First-principles data

[PBEsol] V4Au2CN (P-3m1), B substituting for C, 1 in 4: average DOS within approximately ±0.4 eV of the Fermi level = 0.659 states/eV per atom
[r2SCAN+rVV10] ScHf2NiCu2Al3 (Amm2), (010) surface, 22.3 Å film: average DOS within approximately ±0.2 eV of the Fermi level = 0.593 states/eV per atom
[HSE06] BaMgO2 (P4/nmm): computed minimum vertical band gap = 4.334 eV
[r2SCAN] W2Mo3 (I4/mmm), (110) surface, 4.4 Å film: computed energy band gap = 0.00 eV